First-principles data

MgHfPt2Sb2 [Fdd2], neutral Hf vacancy (VHf), 24-atom cell by DFT-r2SCAN => calculated occupied-unoccupied gap 0.000 eV